DFT results

Q: What does r2SCAN give for an O–O defect pair (O<sub>i</sub>–O<sub>i</sub>) in sapphire (Al<sub>2</sub>O<sub>3</sub>) (charge -2)?
A: The Bader atomic charge at a single Al site (distance to defect centre: 3.3 Å) is 2.51 e, the Bader atomic charge at a single O site (distance to defect centre: 3.4 Å) is -1.64 e and the Bader atomic charge at a single O site (distance to defect centre: 3.8 Å) is -1.66 e.